formula & space group & system & theory & remark & result \\
\hline
Al adatom on CuAl(001) (C2/m, Al/Cu termination) & - & ideal cleavage, energetically preferred termination, indexed in the cell with β = 125° & RPBE + transition-state theory with r2SCAN vibrations & the same calculation in r2SCAN missed its lab check on pure metals' adatoms & log₁₀(D$_{∥}$ / cm² s⁻¹) of the defect at 300 °C, parallel to [0$\bar{1}$0] -6.2; log10 [δ_sD_s (cm³/s)] along [0$\bar{1}$0], 100 °C, stoichiometric compound -19.7; log10 [δ_sD_s (cm³/s)] along [0$\bar{1}$0], 300 °C, stoichiometric compound -16.3; log10 [δ_sD_s (cm³/s)] along [0$\bar{1}$0], 400 °C, stoichiometric compound -15.4 \\
the reaction SiF3CH3* → CH3* + SiF3* on Ni-terminated δ-Ni2Si(100) (axes b < a < c) & - & - & harmonic transition-state theory on optB88-vdW//rev-vdW-DF2 & the same calculation in rev-vdW-DF2 missed its lab check on barriers & log10 of the forward rate constant in s⁻¹ at 200 °C 3.0; log10 of the forward rate constant in s⁻¹ at 300 °C 4.5; log10 of the forward rate constant in s⁻¹ at 400 °C 5.5; log10 of the reverse rate constant in s⁻¹ at 300 °C, per site at unit coverages 4.5; log₁₀ of the surface reaction probability per collision from the gas phase at 300 °C -7.2 \\
amorphous indium-zinc oxide (5:1 In:Zn) & - & O atom (bonded to 4 In; 2.92 Å from the defect) at interstitial H (charge -1; as H on metal; nearest metals In at 2.0 Å, In at 2.0 Å, In at 2.7 Å, In at 3.1 Å and In at 3.2 Å) & HSE06 on r2SCAN geometries & such values missed their lab check; a learned potential made the glass; usually not the lowest form at this charge; includes a lasting rearrangement of the glass & NQCC C_Q for ¹⁷O 3.00 MHz \\
diamond cubic Si & No. 227 & Be$_{Si}$, T$_{d}$ configuration in charge state -2 & RPBE at r2SCAN's lattice & - & average Be–Si bond length (4 bonds of the defect Be, 64-site supercell, single k-point) 2.198 Å \\
gas-phase dissociation CH2C≡CH⁻ → CH2C⁻ + CH & - & parent molecule: propargyl radical & ωB97M-V//ωB97X-D3(BJ) & not checked against measurements & energy change on dissociation at 0 K 7.13 eV \\
Si$_{2}$CN$_{4}$ & No. 41 & Zn$_{i}$ & r2SCAN & this charge state isn't settled & Q$_{Bader}$(Zn), q = -1 0.82 e; Q$_{Bader}$(Zn), q = -2 0.87 e; Q$_{Bader}$(Zn), q = -3 0.86 e \\
monoclinic HfO$_{2}$ & - & F$_{O}$-H$_{i}$ associate, oxygen site having 3 hafnium neighbours, mean distance 2.08 Å, excess of spin-up over spin-down worth 0 μB at charge +2 and 1 μB at charge +1 & r2SCAN & one charge is never the lowest (negative U); the pair isn't bound at some charges; such energies were too low in their lab check & vertical photoionization energy for electron emission from charge state +1 0.88 eV \\
amorphous InGaZnO4 of low density (5.24 g/cm³) & - & O atom (neighbours Ga at 1.81 Å (which has 4 O), Zn at 1.89 Å (3 O), In at 2.08 Å (5 O)), defect-free, quenched sample 4 & r2SCAN & not checked against measurements; a learned potential made the glass & O 1s XPS binding energy shift (initial-state approximation) referenced to the mean of all O sites in the defect-free film 0.47 eV \\
gas-phase dissociative electron attachment e⁻ + Htriaz → CH3CHNNNHCH(CH3)2⁻ + CH3 & - & parent molecule: 1,3-diisopropyltriazene & PBE0-D3(BJ)//ωB97X-D3(BJ) & not checked against measurements & thermochemical onset at 0 K 2.31 eV \\
Σ13 (320)[001] symmetric tilt grain boundary in rock-salt ZrN & - & - & PBEsol & not checked against measurements & grain-boundary energy, γ$_{GB}$ 2.162 J m-2 \\
amorphous indium-zinc oxide (1:1 In:Zn) & - & O atom (bonded to 3 In and 1 Zn; 3.41 Å from the defect) at an O vacancy (charge +2; the missing O was bonded to 4 In; nearest metals In at 1.8 Å, In at 2.3 Å, In at 2.7 Å, In at 2.7 Å and In at 3.4 Å) & r2SCAN & not checked against measurements; a learned potential made the glass; the structure isn't a minimum in HSE06; includes a lasting rearrangement of the glass; without the cell's charged background, about 0.2 eV higher per unit of positive charge; with the core hole its sign may differ & O 1s XPS binding energy shift (initial-state approximation) referenced to the mean of all O sites in the defect-free film -0.12 eV; O 1s binding energy shift in the initial-state approximation, relative to the same atom without the defect -0.05 eV \\
am-SiO$_{2}$ with a surface OH concentration of 4.1 per nm² & - & C atom (in CH3; bonded to 3 H, and to Si of the surface) of reacted AlMe2(OiPr) (split into C4H10AlO (on O) and CH3 (on Si)), adsorbed at an areal density of 0.69/nm² & r2SCAN ΔSCF on r2SCAN+rVV10 geometries & not checked against measurements; one small patch, and a learned potential made the glass; the surface is metastable, as it has a lower form; other products may be lower & shift in C 1s binding energy from that of C bonded to 3 H and Al in dimethylaluminum isopropoxide (DMAI) vapor 0.63 eV; initial-state part of the C 1s shift (relative to C bonded to 3 H and Al in gaseous AlMe2(OiPr)) 1.70 eV; final-state (screening) part of the C 1s shift (relative to C bonded to 3 H and Al in gaseous AlMe2(OiPr)) -1.07 eV \\
La4Al5Br2 & Cmmm & r2SCAN structure, axes c < a < b & PBEsol & - & Sharvin conductance per unit area through the (001) plane 0.207 ×10¹⁵ S/m²; Sharvin conductance per unit area through the (100) plane 0.138 ×10¹⁵ S/m²; Sharvin conductance per unit area through the (010) plane 0.130 ×10¹⁵ S/m²; Sharvin conductance per unit area through the (110) plane 0.146 ×10¹⁵ S/m²; Sharvin conductance per unit area through the (101) plane 0.204 ×10¹⁵ S/m²; Sharvin conductance per unit area through the (011) plane 0.206 ×10¹⁵ S/m² \\
gaseous MoCp(CO)2(NO)⁺ & - & doublet, cation of: dicarbonyl(cyclopentadienyl)(nitrosyl)molybdenum & ωB97X-D3(BJ) & - & largest C–Mo–N bond angle 92 deg; Cp–Mo–N bond angle 125 deg \\
monoclinic Ga$_{2}$O$_{3}$ & - & V$_{O}$, charge +1, spin 1/2, on the O site with 3 Ga at a mean 1.91 Å, about Cs symmetry, nucleus: O with 4 Ga at 1.87 to 2.07 Å, 1.87 Å from the atom with the most spin & DD-PBE0 on HSE06 geometries & this charge is never the stable one & a$_{iso}$(¹⁷O) -31.2 MHz; anisotropic ¹⁷O hyperfine coupling constant b (A∥ = a + 2b) -6.12 MHz; ¹⁷O nuclear quadrupole coupling e²Qq/h -2.61 MHz; spin-up minus spin-down electron count in the atom's Voronoi cell 0.037 electrons \\
gas-phase reaction Ba(guan)2 → Ba(guan) + guan & - & guan: N,N'-diisopropyl-2-dimethylamidoguanidinato & PBE0-D3(BJ) & not checked against measurements & bond dissociation energy at 298 K (as an enthalpy) 366.5 kJ/mol; ΔS(298 K, 1 bar) for the reaction 209 J/(mol K) \\
clean Ru(0001) & - & ethanol adsorbed, slab cell with a surface area of 1.01 nm² & rev-vdW-DF2//r2SCAN+rVV10 & this method missed its lab check on desorption & energy change on adsorption of the intact molecule (negative if bound) -0.82 eV \\
zinc-blende InP & F-43m & Ge on P's site, in its lowest form at each charge & HSE06 & - & relaxation volume in charge state 0 7.9 Å3; dE_f/dε for biaxial strain in the (001) plane, tension positive, q = 0 -32 meV/%; strain derivative of the defect formation energy for uniaxial stress along [110] (tensile strain positive), charge state 0, minimum over defect orientations -33 meV/%; strain derivative of the defect formation energy for uniaxial stress along [110] (tensile strain positive), charge state 0, maximum over defect orientations 1 meV/% \\
[CuO(H$_{2}$O)$_{4}$]⁺(aq) & - & square pyramidal, triplet & ωB97M-V/SMD//B3LYP-D4 with no outer waters & - & WBI(Cu–O$_{oxo}$) 0.45; WBI_min(Cu–OH2) 0.07; maximum Cu–OH₂ Wiberg bond index 0.15 \\
ZrC & No. 225 & solute Ru atoms, rich conditions defined by equilibrium with the elemental solids or by vacancy formation energies falling to zero, other intermetallic or compound phases disregarded & RPBE on r2SCAN geometries & the same calculation in r2SCAN missed its lab check & Q (V_C mechanism, equilibrium, Zr-rich, from the most stable site) 3.59 eV; activation energy for C-vacancy-mediated diffusion at equilibrium under C-rich conditions, referenced to the most stable site 6.22 eV \\
dissociation of adsorbed Rh(CH$_{2}$CHCH$_{2}$)$_{2}$ into adsorbed Rh(CH$_{2}$CHCH$_{2}$)(CH$_{2}$CHCH) and an adsorbed H atom on Si-terminated MnP-type RhSi(011) (axes b < a < c) & - & - & rev-vdW-DF2 & this method puts whole depositions too far uphill & reaction energy with each species adsorbed separately -0.09 eV \\
CH$_{2}$NH(ads) → CH$_{2}$N(ads) + H(ads) on HfN(100) with mixed Hf/N termination & - & - & r2SCAN+rVV10//rev-vdW-DF2 & not checked against measurements; the program warned about an electronic state & reaction energy with each species adsorbed separately 0.41 eV \\
the gas-phase dissociation TiI3⁻ → TiI2⁻ + I & - & - & ωB97M-V//ωB97X-D3(BJ) & not checked against measurements; unsure, as CCSD(T) disagrees; a ground state's spin is unsure & energy change on dissociation at 0 K 3.78 eV \\
IrF$_{5}$(ads) → IrF$_{4}$(ads) + F(ads) on IrAl(110) with mixed Al/Ir termination & - & - & optB88-vdW//rev-vdW-DF2 & this method puts whole depositions too far uphill & reaction energy with each species adsorbed separately -1.30 eV \\
one Pd adatom on free-standing monolayer 1H-MoS$_{2}$ with three vacant S columns around one ring & - & initial adsorption site, periodic layer of 75 atoms per supercell & r2SCAN+rVV10 & - & HOMO energy referenced to vacuum at the atom-bearing face -5.71 eV; energy of the lowest unoccupied state referenced to the atom-side vacuum level -5.37 eV \\
IrCp(CO) adsorbed on Ir(211) & - & - & optB88-vdW//rev-vdW-DF2 & the same calculation in rev-vdW-DF2 missed its lab check & E$_{f}$ (vs. Ir(s), CH$_{4}$(g), H$_{2}$O(g), H$_{2}$(g)) 4.47 eV \\
aqueous-phase conversion of Si(OH)$_{3}$(OBF(OH)) and H$_{3}$PO$_{4}$ into P(O)(OH)$_{2}$(OBF(OH)) and Si(OH)$_{4}$ & - & solutes in molecular (undissociated) form, 1 M in pure water, implicit solvation only & ωB97M-V/C-PCM//B3LYP-D4 & checked against only a few measurements & Δ$_{r}$G(25 °C) 10.1 kJ/mol \\
the gas-phase oxidative addition Ru(dmbd)(CO)2 + CH3CH2I → Ru(C2H5)(dmbd)I(CO)2 & - & dmbd: 2,3-dimethylbutadiene & ωB97X-D3(BJ) & - & partial charge on the product's ruthenium atom (Hirshfeld scheme) 0.32 e \\
non-crystalline Si$_{3}$N$_{4}$ with 4.3 surface NH$_{2}$ and 4.3 surface NH per square nanometer & - & HfCl4 adsorbed on a full inhibitor layer of 1,2-ethanedithiol (bound by ethanedithiol + NH2* → C2H5S2* + NH3; 3.4 per nm²), less one molecule per cell,, at a gas pressure of 10 Pa, in a 1.16 nm² simulation cell & transition-state theory on rev-vdW-DF2//r2SCAN+rVV10 & not checked against measurements; one patch of a glass that a learned potential made; the reference layer relaxed to a lower form; the slab has a lower form; with estimated vibrations & log10 of the equilibrium fractional coverage by the intact molecule at 250 °C, ignoring reactions -4.1 \\
non-crystalline In–Ga–Zn oxide with [In]:[Ga]:[Zn] = 1:3:2 & - & O atom (neighbours Zn at 1.98 Å (which has 4 O), Ga at 2.04 Å (5 O), In at 2.20 Å (5 O), Zn at 2.20 Å (5 O); 2.57 Å from the defect) at interstitial H (charge -1; as H on metal; nearest metals Zn at 1.8 Å, In at 1.8 Å, Ga at 2.6 Å, Zn at 2.9 Å and Zn at 3.0 Å) & r2SCAN & not checked against measurements; a learned potential made the glass; usually not the lowest form at this charge; without the cell's charged background, about 0.2 eV higher per unit of positive charge; with the core hole its sign may differ & O 1s XPS binding energy shift (initial-state approximation) referenced to the mean of all O sites in the defect-free film -0.64 eV; O 1s binding energy shift in the initial-state approximation, relative to the same atom without the defect -0.41 eV \\
reaction ZrCl* → Zr* + Cl* on Si-terminated ZrSi2(021) (axes c < a < b) & - & - & r2SCAN+rVV10//rev-vdW-DF2 & the same calculation in rev-vdW-DF2 missed its lab check & activation barrier relative to the adsorbed reactant 1.50 eV \\
H⁺ dissociation from aqueous [GeF$_{4}$(OH)(H$_{2}$O)]⁻ to form [GeF$_{4}$(OH)$_{2}$]²⁻ & - & - & PBE0-D3(BJ)/SMD//B3LYP-D4 with no outer waters and a literature proton hydration energy & the same calculation in ωB97M-V/SMD missed its lab check; the method's mean absolute error on like measurements is 4.1 log units & dissociation constant (pKa, 25 °C) 8.5 \\